| Compound | Symmetry | System | Functional | Remark | Result |
|---|---|---|---|---|---|
| HS⁻ binding to [Ga(H$_{2}$O)$_{6}$]³⁺ in water (giving [Ga(HS)(H$_{2}$O)$_{5}$]²⁺ + H$_{2}$O) | - | ligand, in any protonation state: sulfide | DLPNO-CCSD(T)/CBS//B3LYP-D4 plus ωB97M-V/SMD solvation with no outer waters | the same calculation in ωB97M-V/SMD missed its lab check; the method's mean absolute error on like measurements is 9.5 log units | log10 of the binding constant at 25 °C 19.7 |
| iridium (Ir) | #225 | pair of substitutional copper (replacing iridium) and interstitial carbon atoms, supercell with 108 lattice sites | PBEsol on rescaled r2SCAN geometries | not checked against measurements | binding energy (of the most stable configuration found, positive if they attract) 0.389 eV |
| 4H-silicon carbide | #186 | substitutional Mn impurity at the Si site, 4H polytype, charge -1, spin 2, on the quasi-cubic site of Si, about Cs symmetry, nucleus: C with 3 Si at 1.85 to 1.87 Å and 1 Mn at 2.01 Å, 2.01 Å from the atom with the most spin | r2SCAN on HSE06 geometries | - | net spin on the atom (in its Voronoi cell) -0.094 electrons |
| a-InGaZnO$_{4}$ | - | O atom (bonded to 1 In and 2 Ga at 1.86 to 2.16 Å), pristine, quenched model 3 | r2SCAN with semicore states | such values missed their lab check; a learned potential made the glass | quadrupole coupling C_Q of ¹⁷O 5.50 MHz |
| bare ruthenium(0001) | - | reaction [C6H6N]* + Ru(cymene)(chd) → [C6H6N]Ru(cymene)* + chd (Ru(cymene)(chd) = (1,3-cyclohexadiene)(p-cymene)ruthenium) at a full inhibitor layer of aniline (bound by aniline → C6H6N* + ½ H2; 1.9 per nm²), less one molecule per cell,, 1.57 nm² supercell, gas pressure 10 Pa | transition-state theory on optB88-vdW//r2SCAN+rVV10 | not checked against measurements; crowded by its periodic images; from a constrained structure, not a true saddle; the separated products may be too high; with estimated vibrations | log10 of the net rate per site in s⁻¹, ignoring competing reactions (150 °C) -3.4; log10 of the net rate per site in s⁻¹, ignoring competing reactions (250 °C) -0.2; log10 of the net rate per site in s⁻¹, ignoring competing reactions (350 °C) 1.9 |
| monoclinic hafnium oxide | - | vacant O site next to a substitutional Si impurity at the Hf site, charge -1, spin 1/2, on the O site with 3 Hf at a mean 2.08 Å, about C1 symmetry, nucleus: O with 3 Hf at 2.04 to 2.14 Å, 2.88 Å from the atom with the most spin | HSE06 | - | net p spin on the atom (in its PAW sphere) 0.006 electrons |
| alumina (Al$_{2}$O$_{3}$) | - | Al knock-on, corundum structure, PKA coordinated by 6 O, 190-atom supercell, T = 0 K, recoil direction about 3° from [10$\bar{1}$0] and 37° from the direction to a bonded neighbor, impact parameter 0.6 Å with the Al atom 2.7 Å ahead, single trajectory at a PKA energy of 88.7 eV | r2SCAN molecular dynamics | - | distance of the struck atom from its site (at 36.94 fs) 2.75 Å; distance of the struck atom from its site (at 55.06 fs) 2.99 Å; distance of the struck atom from its site (at 80.71 fs) 2.81 Å; distance of the struck atom from its site (at 120.88 fs) 2.63 Å; distance of the struck atom from its site (at 183.01 fs) 2.50 Å; distance of the struck atom from its site (at 272.68 fs) 2.60 Å |
| chlorine-terminated Si(001)-2×1 surface with SB steps in the rebonded configuration | - | reaction GeH4(g) + Cl* → H* + GeH3Cl(g) (exchange with a surface group; the two bonds swap partners) at a surface Si atom that is rebonded to a step, 4.73 nm² supercell | transition-state theory on r2SCAN+rVV10 | not checked against measurements | log10 of the rate of crossing the barrier in s⁻¹ (from the gas at 1 Torr, per free site, 400 °C) -8.1; log10 of the rate of crossing the barrier in s⁻¹ (from the gas at 1 Torr, per free site, 600 °C) -5.6; log10 of the rate of crossing the barrier in s⁻¹ (from the gas at 1 Torr, per free site, 800 °C) -3.9; log10 of the rate of crossing the barrier in s⁻¹ (from the gas at 1 Torr, per free site, 1000 °C) -2.7; log10 of the rate constant of crossing the barrier in s⁻¹ (from the adsorbed state, 400 °C) -0.3 |
| ScAl | Pm-3m | interstitial O, most stable site, O next to 2 Al and 4 Sc, O taken from H2O with release of H2 | PBEsol on rescaled r2SCAN geometries | not checked against measurements | solution energy (without zero-point energy) -2.12 eV; solution energy (with zero-point energy from r2SCAN) -2.34 eV |
| D513 Cu2Al3(11-20) with one adsorbed O atom per cell | - | 142 Å² surface cell | r2SCAN | not checked against measurements; a wider cell would probably scatter more | fraction of reflected electrons that keep their in-plane wavevector 0.85; fraction of electrons reflected into another band 0.13 |
| gas-phase reaction WCl5 + Si(NH2)4 → W(NH2)Cl4 + SiCl(NH2)3 | - | second reactant: a molecular model of an amino group; surface modeled: silicon nitride | r2SCAN-D4//ωB97X-D3(BJ) | not checked against measurements; another of the model's groups binds in the highest saddle, which may lie too low; strong spin-orbit coupling is left out | activation enthalpy at 298 K (from separated reactants, doublet path) -18.6 kJ/mol |
| electron-impact ion-pair formation of Co⁺ and Cl⁻ from gas-phase CoCl | - | - | ωB97M-V//ωB97X-D3(BJ) | not checked against measurements; the double hybrid and the other functionals disagree | thermochemical threshold energy at 0 K 7.83 eV |
| wurtzite AlN with Zn on 8.33% of the cation sites and Si on 8.33% of the cation sites | - | (0001) film at +1% biaxial strain, one quasi-random Al40Zn4Si4N48 cell, lowest unconstrained path found for polarization reversal in 48 formula units | LDA | not checked against measurements | switching barrier 87.2 meV per formula unit |
| gaseous SH(NEtMe)⁻ | - | doublet, in loosely held pieces, anion of: (ethylmethylamido)hydridosulfur | ωB97X-D3(BJ) | - | shortest S-H distance 1.345 Å; S-N distance 4.159 Å |
| amorphous oxide with a metal composition of In:Ga:Zn = 1:1:2 | - | O atom (neighbours In at 2.07 Å (which has 3 O), In at 2.08 Å (6 O), In at 2.13 Å (6 O); 3.4 Å from the defect) at an O vacancy holding one H (charge 0; as H on metal; the missing O was bonded to 3 In and 1 Zn; nearest metals Zn at 1.9 Å, In at 2.2 Å, In at 2.8 Å, In at 3.4 Å and Zn at 3.8 Å) | LAK on r2SCAN geometries | a learned potential made the glass; this form is never the stable one in HSE06 | net s spin on the atom (in its PAW sphere) 0.007 electrons; net p spin on the atom (in its PAW sphere) 0.092 electrons |
| aqueous reaction of HCl with Si(NH$_{2}$)$_{3}$–N(SiH$_{3}$)$_{2}$ (a molecular model of silicon nitride) to cleave the Si–N linkage | - | 1 M pre-complexed etchant, +3 explicit H2O, direct reaction, no adduct formed | r2SCAN-D4/SMD//B3LYP-D4 | this method missed its lab check; probably overstates the barrier, as another protonated group would leave first; ωB97M-V's Si-N barriers are far below those from measured etch rates | Gibbs energy barrier at 25 °C (largest rise from the reactants or any minimum reached first, even off the path) 171.3 kJ/mol; log10 of the Eyring rate per bond in s⁻¹ (25 °C, 1 mol/L of preassociated etchant) -17.2 |
| V2C | Pbcn | r2SCAN structure, axes a < c < b | HSE06 + Boltzmann transport with a constant mean free path | the same calculation in r2SCAN missed its lab check | apparent carrier density from the size of the mean Hall coefficient at 295 K 1.01 ×10²² cm⁻³; Hall mobility at 295 K per nm of mean free path 2.73 cm²/(V s) |
| the aqueous equilibrium [Ag(NH2OH)(H2O)2]⁺ + NH2OH ⇌ [Ag(NH2OH)2(H2O)2]⁺ | - | ligand, in any protonation state: hydroxylamine | ωB97M-V/SMD//B3LYP-D4 with 12 explicit outer waters | this method missed its lab check; the method's mean absolute error on like measurements is 1.8 log units | log10 of the binding constant at 25 °C 1.8; standard Gibbs energy of reaction at 25 °C -10.3 kJ/mol |
| the gas-phase reaction MoOCl4 + HOSiH2OSiH2OH → MoO(OSiH2OSiH2OH)Cl3 + HCl | - | second reactant: a molecular model of a pair of neighbouring silanols; surface modeled: silica | PBE0-D3(BJ)//ωB97X-D3(BJ) | not checked against measurements; the new group bends back onto the metal, which a surface may not allow | reaction enthalpy at 298 K -51.9 kJ/mol |
| F_i in a-In-Zn-O (In:Zn = 2:1) | - | site where it relaxes to a fluoride ion in charge state -1, d(F–In) = 2.10, 2.47 Å, d(F–Zn) = 2.22 Å, E$_{F}$ = E$_{CBM}$, μ_F = ½E(F$_{2}$) | r2SCAN | a learned potential made the glass; not checked against measurements; one site in one model; includes a lasting rearrangement of the glass | formation energy (charge -1) -2.88 eV |
| F on O's site in amorphous Ga2O3 | - | at an O site originally bonded to Ga at 1.83 Å, Ga at 1.90 Å, Ga at 1.93 Å | HSE06 (relaxed in HSE06) | a learned potential made the glass; not checked against measurements; one site in one model; includes a lasting rearrangement of the glass | transition level below conduction band (+1/-1) 0.03 eV |
| F⁻ formation from gaseous PbOF by electron-induced ion-pair dissociation, leaving PbO⁺ | - | - | r2SCAN-D4//ωB97X-D3(BJ) | not checked against measurements | thermochemical threshold energy at 0 K 8.79 eV |
| gas-phase silyl group transfer between BBr$_{3}$ and Si$_{2}$H$_{6}$ producing BBr$_{2}$SiH$_{3}$ and SiH$_{3}$Br | - | - | ωB97M-V//ωB97X-D3(BJ) | not checked against measurements | reaction enthalpy at 298 K -10.8 kJ/mol; Gibbs energy of reaction at 100 °C and 1 bar -21.8 kJ/mol; Gibbs energy of reaction at 200 °C and 1 bar -24.3 kJ/mol; Gibbs energy of reaction at 300 °C and 1 bar -26.6 kJ/mol; Gibbs energy of reaction at 400 °C and 1 bar -28.9 kJ/mol |
| formation of Mo(NH$_{3}$)F$_{3}$* and F* from Mo(NH$_{3}$)F$_{4}$* on the Mo/N-terminated β-Mo$_{2}$N(001) slab | - | - | harmonic transition-state theory on rev-vdW-DF2 | this method missed its lab check on barriers | log10 of the forward rate constant in s⁻¹ (200 °C) 1.6; log10 of the forward rate constant in s⁻¹ (300 °C) 3.5; log10 of the forward rate constant in s⁻¹ (400 °C) 4.9; log10 of the backward rate constant in s⁻¹ (300 °C, per site at unit coverages) 5.2 |